First-principles data

breakdown of CH₃N(CH₂)CH₂C(CH₂)O already adsorbed on copper (111) into CH₂C(CH₂)O* and CH₃NCH₂*; r2SCAN+rVV10//rev-vdW-DF2 (remark: the same calculation in rev-vdW-DF2 missed its lab check); activation barrier relative to the adsorbed reactant: 1.27 eV
reaction Al(C2H5)2(MeCp)* → Al(C2H5)(MeCp)* + C2H5* on Al/Sc-terminated Al3Sc(111); r2SCAN+rVV10//rev-vdW-DF2 (remark: the same calculation in rev-vdW-DF2 missed its lab check); activation barrier relative to the adsorbed reactant: 0.48 eV; transition-state energy referenced to the vapour-phase reactant: -1.18 eV